Q: What does ωB97M-V//ωB97X-D3(BJ) give for Re-atom loss from Re(OH)⁻ to give OH⁻ in the gas phase (remark: not checked against measurements; includes a large, rough spin-orbit shift)?
A: The energy of dissociation at 0 K is 2.54 eV.

Q: What does ωB97M-V//ωB97X-D3(BJ) give for the gas-phase dissociation PhSH⁺ → C6H5S⁺ (SMILES [S]c1ccccc1) + H (parent molecule: benzenethiol) (remark: not checked against measurements; a ground state's spin is unsure)?
A: The energy of dissociation at 0 K is 3.60 eV.

Q: What does ωB97M-V//ωB97X-D3(BJ) give for the splitting of the free IrS⁺ molecular ion into a singly charged iridium cation and a neutral sulfur atom (remark: not checked against measurements; includes a large, rough spin-orbit shift; a ground state's spin is unsure)?
A: The energy of dissociation at 0 K is 4.15 eV.

Task: estimate the ωB97M-V//ωB97X-D3(BJ) result for the gas-phase dissociation ZrMe⁺ → Zr⁺ + CH3 (remark: not checked against measurements; an atom's spin-orbit lowering may be too small).
Answer: energy of dissociation at 0 K 2.96 eV

Task: estimate the ωB97M-V//ωB97X-D3(BJ) result for the gas-phase dissociation Si(nBu)Cl3⁺ → SiCl3⁺ + nBu (remark: not checked against measurements).
Answer: energy of dissociation at 0 K 1.81 eV

Task: estimate the ωB97M-V//ωB97X-D3(BJ) result for the dissociation of InOCl⁻ into InO and Cl⁻ in the gas phase (remark: not checked against measurements).
Answer: energy of dissociation at 0 K 1.63 eV

Task: estimate the ωB97M-V//ωB97X-D3(BJ) result for the gas-phase reaction SnH2(OH)2⁻ → SnH2(OH) + OH⁻ (remark: not checked against measurements).
Answer: energy of dissociation at 0 K 2.41 eV

Q: What does ωB97M-V//ωB97X-D3(BJ) give for the gas-phase dissociation SbMe2(NHMe)⁻ → SbMe(NHMe)⁻ + CH3 (remark: not checked against measurements; the ion is at best metastable)?
A: The energy of dissociation at 0 K is 0.86 eV.